Computed values

Within PET-OMat-S (machine-learned potential), cubic AgMn2Te4 (Fd-3m) is found to have a lowest ω_opt(Γ) (< 0 if imaginary) of 45.60 cm^-1.